First-principles data

Q: What does DFT-r2SCAN give for PbCu2O3 in Cmmm?
A: The density of states within about 0.2 eV of the Fermi level is 0.321 states/eV per atom.